When a Zn atom (bonded to 4 O; 3.92 Å from the defect) at an O vacancy (charge 0; the missing O was bonded to 1 In, 2 Ga and 1 Zn; nearest metals Ga at 1.5 Å, Zn at 1.7 Å, Ga at 2.4 Å, In at 2.5 Å and In at 3.5 Å) in amorphous InGaZnO4 (cooled at 270 K/ps) is calculated with HSE06 on r2SCAN geometries (remark: such values missed their lab check; a learned potential made the glass), the C_Q(⁶⁷Zn) is -13.4 MHz.

We ran HSE06 on r2SCAN geometries on a Zn atom (bonded to 4 O; 3.03 Å from the defect) at interstitial H (charge -1; as a hydroxyl; nearest metals Zn at 2.4 Å, Zn at 2.4 Å, Zn at 2.5 Å, Ga at 2.8 Å and In at 3.0 Å) in amorphous In-Ga-Zn oxide (In:Ga:Zn = 1:1:2) (remark: such values missed their lab check; a learned potential made the glass; it may ionize in a larger cell; metals trap two of the electrons, and in HSE06 such forms are almost never as stable as charge +1) and found that its C_Q(⁶⁷Zn) is -12.9 MHz.